Calculated properties

bare MgO(100) surface, Si atom (bonded to 2 H and 2 N, and to O of the surface) of intact adsorbed SiH2(NHtBu)2, surface concentration Γ = 0.71 nm⁻² by r2SCAN+rVV10 → silicon–hydrogen bond length 1.57 Å, silicon–nitrogen bond length 1.79 Å, d(Si–O_surf) 1.72 Å, perpendicular height above the outermost heavy atom of the adsorbate-free substrate 1.9 Å
AlN(10-10), with one F on each top Al and one H on each top N, Si atom (in ClH2Si; bonded to 2 H and Cl, and to F of the surface) of reacted SiH2Cl2 (split into ClFH2Si (with F from the slab, with no bond to the surface) and Cl (on Al)), surface concentration Γ = 1.08 nm⁻² by r2SCAN+rVV10 (remark: other products may be lower) → silicon–hydrogen bond length 1.47 Å, silicon–chlorine bond length 2.04 Å, d(Si–F_surf) 1.60 Å, perpendicular height above the outermost heavy atom of the adsorbate-free substrate 2.3 Å